Simulation summary

| Formula | Symmetry | Case | Method | Remark | Result |
|---|---|---|---|---|---|
| neutral Si atom interacting with a second neutral Si atom in vacuum | - | lowest-energy state found, zero impact parameter, as a function of c.m. collision energy | scalar-relativistic LDA | not checked against measurements | closest-approach distance at 1 eV 1.576 Å; closest-approach distance at 3 eV 1.508 Å; closest-approach distance at 10 eV 1.353 Å; closest-approach distance at 30 eV 1.124 Å; closest-approach distance at 100 eV 0.828 Å; closest-approach distance at 300 eV 0.604 Å |
| monoclinic HfO2 | P2_1/c | chromium substituting for hafnium (Cr_Hf), total magnetization (μB): 1 for q = +1, 2 for q = 0 | HISS | - | ΔQ (+1/0) 3.37 amu^½ Å; max. atomic displacement, +1/0 0.26 Å |
| zinc-blende Ge₀.₅Si₀.₅ | - | erbium-for-germanium substitution | r²SCAN with HSE06 band edges | this method missed its lab check | q_max (stable charge states) 1 e; lowest stable defect charge state -1 e |
| In-Ga-Zn oxide (amorphous, 5:1:6 metal atomic ratio) | - | Zn atom (bonded to 4 O; 2.53 Å from the defect) at interstitial H (charge +1; as a hydroxyl; nearest metals Zn at 2.4 Å, Zn at 2.5 Å, In at 2.5 Å, Zn at 2.5 Å and Ga at 2.6 Å) | LAK on r²SCAN geometries | such values missed their lab check; a learned potential made the glass; the sign means little, as η is near 1 | ⁶⁷Zn quadrupolar coupling constant C_Q 9.2 MHz |